Computed values

[GGA-PBEsol] (10-10) VCu2 surface (P6/mmm), t_film = 10.7 Å: average DOS within approximately ±0.2 eV of the Fermi level = 0.959 states/eV per atom
[HSE06+D3(BJ)] Hf2TaS4Te2 (P3m1), Sb-on-Ta substitution, 1 out of 4: average DOS within approximately ±0.4 eV of the Fermi level = 0.227 states/eV per atom
[GGA-PBEsol] In4SiCS2 (I-42m): v_L (polycrystal) = 4.639 km/s, transverse elastic wave velocity in the polycrystal = 2.448 km/s, Debye temperature (elastic) = 284.8 K
[HSE] (001) Sr2SiF8 surface (C2/m), t_film = 4.4 Å: conduction band minimum below the vacuum level = 1.2 eV
[r²SCAN] Ba2ScP2 (C2/c), C-on-P substitution, 1 out of 12: average DOS within approximately ±0.4 eV of the Fermi level = 0.551 states/eV per atom
[GGA-PBEsol] CrMn2Ni (P4/mmm) (remark: doubtful): a = 2.890 Å, unit-cell parameter c = 5.432 Å
[r2SCAN+SOC] (10-11) beta-Ta2N surface, t_film = 6.7 Å: calculated bandgap energy = 0.0 eV; vs measured: bulk Ta2N (hexagonal, P63/mmc): band gap = 0 eV (metallic, no gap)
[HISS] Mg3RuPd2Sn3 (P-62m), (10-10) surface, 19.7 Å film: calculated bandgap energy = 0.0 eV
[r²SCAN] CsKCdPb (Ama2), In-on-Pb substitution, 1 out of 8: M_tot per cell = 1 Bohr magnetons, maximum site-projected spin moment = 0.138 Bohr magnetons
[HISS+SOC] SrTeO4 (P2/c): calculated smallest valence-to-conduction band gap at the same k-point = 4.865 eV, harmonic mean of the directional hole effective masses = 2.463 mₑ
[r²SCAN] SrPt4Sb4P2 (Cc): alloy formation enthalpy from the C2/c parent compounds SrPt4Sb6 and SrPt4P6 = 50.31 meV/atom
[r²SCAN] (0001) Sc4Rh2Ga surface (R-3m), t_film = 7.3 Å: surface energy σ = 1.1 J/m2
[HSE] ScInGe2O7 (C2), neutral native In interstitial, 33 atoms per supercell: calculated max. energy gap near E_F = 2.250 eV, calculated HOMO-LUMO gap = 0.000 eV
[OFR2] Sr2NbO4 (I4/mmm): average DOS within approximately ±0.4 eV of the Fermi level = 0.367 states/eV per atom
[DD-RSH-CAM] Mg3CdZn2Se6 (Cm), P-on-Se substitution (site 2 of 6), 1 out of 18 (remark: doubtful): calculated max. energy gap near E_F = 1.792 eV
[optB88-vdW] SbAt3 (R-3): formation energy = -0.5 eV atom⁻¹
[r²SCAN] CaMg2LaAg4 (R-3m), neutral Ag-on-Ca antisite, 32-atom cell, from the pure elements: E_f = 0.9 eV
[HSE12s] SrPt2Si (P6222), (11-20) surface, 4.1 Å film: vacuum work function = 3.1 eV
[MACE-MPA-0 (machine-learned potential)] AgBS2 (I-42d): bulk modulus B = 84 GPa
[HSE] (001) NbRhPt3 surface (Cmcm), t_film = 7.7 Å: average DOS within approximately ±0.2 eV of the Fermi level = 0.523 states/eV per atom
[r²SCAN] (100) KAgF3 surface (Pnma), t_film = 9.2 Å: average distance from each atom to its closest neighbor = 2.178 Å, separation of the film's two opposite outermost atomic planes = 8.157 Å, minimum atomic pair distance r_min = 2.014 Å
[HSE03] (11-20) Ni2CuAl5 surface (R3m), t_film = 6.9 Å: vacuum work function = 4.3 eV
[DFT-LDA] SiGe5C4 (Cm): atomic volume = 13 Å³ per atom
[DFT-LDA] Pd6AuZn (P4/mmm), neutral Pd-on-Au antisite defect, 32 atoms per supercell: average DOS within approximately ±0.4 eV of the Fermi level = 1.025 states/eV per atom
[r²SCAN] Cd4Hg3Te7 (C2): a = 6.568 Å, b-axis lattice constant = 45.88 Å, unit-cell parameter c = 4.645 Å
[GGA-PBEsol] IrGaO4 (I41md), neutral Ir vacancy, 24-atom cell, from the pure elements: E_f = 7.7 eV
[rev-vdW-DF2] rock salt HfN (Fm-3m): average DOS within approximately ±0.4 eV of the Fermi level = 0.280 states/eV per atom
[SevenNet-l3i5 (machine-learned potential)] Zr3TiO (Pm-3m), neutral vacant Ti site, 35-atom simulation cell, with respect to the elemental phases: E_f = -0.2 eV
[r²SCAN] (10-10) Cu3Sn2Bi surface (P6_3/mmc), t_film = 10.9 Å: average distance from each atom to its closest neighbor = 2.573 Å, separation of the film's two opposite outermost atomic planes = 9.611 Å, minimum atomic pair distance r_min = 2.440 Å
[r²SCAN] Fe8Co4Si3Ge (P-43m): atomic volume = 11 Å³ per atom
[HISS] (101) Tl2SeI4 surface (I4/mmm), t_film = 5.9 Å (remark: doubtful: it includes the strain energy of another functional's geometry): surface energy σ = 0.0 J/m2
[r²SCAN] Y3PdCu2 (P4/mmm): atomic volume = 21 Å³ per atom